{"compound": "InAlO3", "space_group": "P63/mmc, No. 194", "system": "+1% biaxial (0001) strain at constant perpendicular cell length", "method": "PBEsol", "energy relative to the unstrained structure [meV atom⁻¹]": 2.673, "avg. in-plane stress (+ = tension) [GPa]": 4.276}
{"compound": "Mg2Zn2TeSe3", "space_group": "Fmm2", "system": "+1.5% biaxial strain in the (001) plane, other dimensions held", "method": "SevenNet-0 (machine-learned potential)", "energy relative to the unstrained structure [meV atom⁻¹]": 3.618, "avg. in-plane stress (+ = tension) [GPa]": 1.399}
{"compound": "IrMoO5", "space_group": "Amm2, No. 38", "system": "+3% equibiaxial strain in (001)", "method": "SevenNet-l3i5 (machine-learned potential)", "energy relative to the unstrained structure [meV atom⁻¹]": 33.66, "avg. in-plane stress (+ = tension) [GPa]": 12.50}
{"compound": "rhombohedral antimony", "system": "+2.4% equibiaxial strain in (0001)", "method": "PET-OMat-S (machine-learned potential)", "energy relative to the unstrained structure [meV atom⁻¹]": 9.593, "avg. in-plane stress (+ = tension) [GPa]": 1.944}
{"compound": "HfGe2SiO8", "space_group": "Pm", "system": "-0.8% biaxial strain in the (001) plane", "method": "PBEsol", "energy relative to the unstrained structure [meV atom⁻¹]": 1.451, "avg. in-plane stress (+ = tension) [GPa]": -2.976}
{"compound": "SnSi7", "space_group": "Pm, No. 6", "system": "-1.5% equibiaxial strain in (001)", "method": "PET-MAD-S 1.6 (machine-learned potential)", "energy relative to the unstrained structure [meV atom⁻¹]": 4.180, "avg. in-plane stress (+ = tension) [GPa]": -2.089}
{"compound": "GaBNAs", "space_group": "P-6m2, No. 187", "system": "+2% [11-20] uniaxial strain", "method": "LDA", "energy relative to the unstrained structure [meV atom⁻¹]": 6.316, "uniaxial stress σ (positive in tension) [GPa]": 6.901}
{"compound": "CaSn3Se2S2", "space_group": "P4/mmm, No. 123", "system": "+2% biaxial (001) strain at constant perpendicular cell length", "method": "PBEsol", "energy relative to the unstrained structure [meV atom⁻¹]": 9.051, "avg. in-plane stress (+ = tension) [GPa]": 2.758}
{"compound": "Fe9PtPdNi", "space_group": "Amm2, No. 38", "system": "-4.5% equibiaxial strain in (100)", "method": "PBEsol", "remark": "doubtful", "energy relative to the unstrained structure [meV atom⁻¹]": 22.63}
{"compound": "ferroelectric lithium tantalate", "system": "+1% biaxial (0001) strain at constant perpendicular cell length", "method": "PET-MAD-S 1.6 (machine-learned potential)", "energy relative to the unstrained structure [meV atom⁻¹]": 1.770, "avg. in-plane stress (+ = tension) [GPa]": 2.655}
{"compound": "H2FeO2", "system": "2D form, biaxially strained in plane by -0.5%", "method": "MACE-MPA-0 (machine-learned potential)", "energy relative to the unstrained structure [meV atom⁻¹]": 0.230, "avg. in-plane σ_2D (tension > 0) [N/m]": -0.390}
{"compound": "BiInSe3", "system": "2D form, biaxially strained in plane by +0.75%", "method": "PBEsol", "energy relative to the unstrained structure [meV atom⁻¹]": 0.697, "avg. in-plane σ_2D (tension > 0) [N/m]": 0.669}